DFT results

gaseous NF, name: nitrogen monofluoride | binary-encounter-Bethe (BEB) theory on Hartree-Fock orbitals with an ωB97M-V threshold (remark: not checked against measurements) | 15 eV total electron ionisation (EI) cross-section: 0.104 Å² | 20 eV total electron ionisation (EI) cross-section: 0.371 Å² | 30 eV total electron ionisation (EI) cross-section: 1.12 Å² | 50 eV total electron ionisation (EI) cross-section: 2.01 Å² | 70 eV total electron ionisation (EI) cross-section: 2.40 Å² | 100 eV total electron ionisation (EI) cross-section: 2.58 Å²
gaseous C2F5Cl, name: chloropentafluoroethane | binary-encounter-Bethe (BEB) theory on Hartree-Fock orbitals with an ωB97M-V threshold (remark: not checked against measurements) | 15 eV total electron ionisation (EI) cross-section: 0.333 Å² | 20 eV total electron ionisation (EI) cross-section: 1.29 Å² | 30 eV total electron ionisation (EI) cross-section: 4.13 Å² | 50 eV total electron ionisation (EI) cross-section: 7.63 Å² | 70 eV total electron ionisation (EI) cross-section: 9.14 Å² | 100 eV total electron ionisation (EI) cross-section: 9.83 Å²
gaseous CH2FO, name: fluoromethoxy radical | binary-encounter-Bethe (BEB) theory on Hartree-Fock orbitals with an ωB97M-V threshold (remark: not checked against measurements) | 15 eV total electron ionisation (EI) cross-section: 0.0877 Å² | 20 eV total electron ionisation (EI) cross-section: 0.587 Å² | 30 eV total electron ionisation (EI) cross-section: 1.97 Å² | 50 eV total electron ionisation (EI) cross-section: 3.54 Å² | 70 eV total electron ionisation (EI) cross-section: 4.18 Å² | 100 eV total electron ionisation (EI) cross-section: 4.44 Å²
gaseous C2H5F, name: fluoroethane | binary-encounter-Bethe (BEB) theory on Hartree-Fock orbitals with an ωB97M-V threshold (remark: not checked against measurements; its ionization threshold is unsure) | 15 eV total electron ionisation (EI) cross-section: 0.254 Å² | 20 eV total electron ionisation (EI) cross-section: 1.30 Å² | 30 eV total electron ionisation (EI) cross-section: 3.32 Å² | 50 eV total electron ionisation (EI) cross-section: 5.34 Å² | 70 eV total electron ionisation (EI) cross-section: 6.00 Å² | 100 eV total electron ionisation (EI) cross-section: 6.12 Å²